* BrInS2Sn [No. 11], 2D slab, 2 monolayers: rev-vdW-DF2 CBM depth below vacuum 4.8 eV
* Pb2SeSn2Te3 [No. 65]: r2SCAN+rVV10 V/N 32 Å³ per atom
* FeLiO3 [No. 1], neutral missing O atom (site 6 of 6), 30-atom cell, chemical potentials of the pure elements: r2SCAN+rVV10 (remark: not the ground state; doubtful: it includes the strain energy of another functional's geometry) formation enthalpy 1.8 eV
* Pb3SSeTe [No. 12]: HSE06 V/N 30 Å³ per atom